Simulation summary

According to DD-r2SCANH+SOC, AlGaTe3 [P2_1/m, monoclinic] has a theoretical electronic band gap of 1.5 eV. According to PET-MAD-S 1.6 (machine-learned potential), TiIrCdAl [F-43m, cubic] has a lowest ω_opt(Γ) (< 0 if imaginary) of 83.95 cm⁻¹.